orthorhombic Pb₂TiRuO₆ (space group Pmm2), under biaxial strain of +0.8% in the (001) plane; DFT-PBE; magnetic moment: 0.1 μ_B/atom
orthorhombic Gd₃Pt₂Ga₅Ge₄ (space group Immm); PBE+U; magnetic moment: 0.0 μ_B/atom
tetragonal EuCo₉Si₂ (space group I4₁/amd); PBE+U; magnetic moment: 0.3 μ_B/atom
BaTi3O6 (space group P4/mmm); RPBE; magnetic moment: 0.2 μ_B/atom
TiFeO3 (space group R3c); WC; magnetic moment: 0.8 μ_B/atom
tetragonal WMn (space group P4/mmm); DFT-PBEsol; magnetic moment: 0.0 μ_B/atom
trigonal WVSeTe₃ (space group P3m1); optB88-vdW; magnetic moment: 0.2 μ_B/atom
cubic Gd₃Fe₃Pb₄ (space group I4̄3d); PBE+U; magnetic moment: 1.5 μ_B/atom